compound  system  functional  remark  E(0/-1) − EV in terms of the 4H-SiC valence band edge [eV]  E(-1/-2) − EV in terms of the 4H-SiC valence band edge [eV]
Si dangling bond (backed by three C) with B in place of the Si near the interface of nitrided SiO2 on the polar faces of 4H-SiC  0.7 Å from interface 1 into the 4H-SiC, Si-face (0001) 4H-SiC in contact with nitrided SiO2  HSE06  one site in one model; one charge is only metastable; this method missed its lab check  3.25  3.83